optB86b-vdW run on monoclinic C₆H₅NO₃ (P2₁/m), pressurized to 1 GPa finished: electron band mass = 1.89 m₀
rev-vdW-DF2 run on trigonal Sn₄HfS₄Se₆ (P3m1), fixed Sn₄GeS₄Se₆ cell finished: electron band mass = 0.39 m₀